compound & system & functional & R(Ge-Ge) in the transition-state geometry, new bond [Å] & d(H–Sn) at the TS (bond formed) [Å] & d(Ge–H) at the TS (bond cleaved) [Å] & lower-bound estimate of the transition structure's imaginary frequency [cm^-1] \\
\hline
otherwise H-covered Ge(001) with a (2×1) reconstruction & reaction Ge2H6(g) → Ge2H5* + H* (dissociative adsorption; Ge2H5 goes to the Ge atom and H to the Sn atom) at the two atoms of one dimer (bare Ge and bare Sn), 2.56 nm² surface cell & r²SCAN+rVV10 & 2.80 & 2.17 & 1.68 & 198 \\